First-principles data

Compound	Space group	System	Theory	Magnetic moment [μB/atom]
(010) monoclinic La2CoPtO6 surface	P2_1/c, #14	8.7-Å-thick slab	DFT-r2SCAN	0.37